## the reaction cyclo[C(C(C)(CH3))CHCHC(CH2)CHCH]* + O* → cyclo[C(C(C)(CH2))CHCHC(CH2)CHCH]* + OH* on Ru(0001)
RPBE//rev-vdW-DF2 results
remark: the barrier may be too low, as DFT didn't follow the whole path
activation energy relative to the separately adsorbed reactants: 1.59 eV

## the reaction HCOOH* + Br* → HCOO* + HBr* on Mo(110) precovered with 5.3 Br per nm², 1.12 nm² cell
RPBE//rev-vdW-DF2 results
remark: the layer rearranges into a higher form than its reference, and a lower one may exist
activation energy relative to the separately adsorbed reactants: 1.19 eV
transition-state energy relative to the separately adsorbed products: 0.51 eV
ΔΔE_TS (covered − clean, each vs. gas phase): 1.32 eV